Computed values

Within r²SCAN+rVV10, Fr2PdH4 [I4/mmm] is found to have an electron effective mass of 0.50 m_e. Within PBEsol, MnCdZn2 [I4/mmm] is found to have an average DOS within approximately ±0.4 eV of the Fermi level of 0.470 states/eV per atom, a largest atomic spin magnetic moment of 3.391 μ_B, a spin-orbit-induced magnetic anisotropy energy (positive for an easy axis) of -0.018 meV/atom, a magnetocrystalline anisotropy energy density (positive for an easy axis) of -0.189 MJ/m³, a mL (most magnetic element) of 0.015 μ_B and a G_VRH of 35.64 GPa. MoIrCo6 [P4/mmm] was studied in PBEsol (remark: doubtful), where its magnetic moment equals 0.57 μB/atom. Within PBEsol, Sr3Zn [P4/mmm] (+1% biaxial strain in the (001) plane) is found to have a calculated E_gap of 0.00 eV.